compound, symmetry, system, theory, result
VNbO4, Pmma, "neutral vanadium vacancy, 24-atom host supercell", r2SCAN, density of states within about 0.4 eV of the Fermi level 0.152 states/eV per atom; spin polarisation near the Fermi level 40.66 %; net spin moment of the cell 2.121 μB; largest spin moment on one atom 0.600 μB
RhNi, P-6m2, -, PBEsol, density of states within about 0.4 eV of the Fermi level 1.538 states/eV per atom; spin polarisation near the Fermi level -26.09 %; largest spin moment on one atom 0.839 μB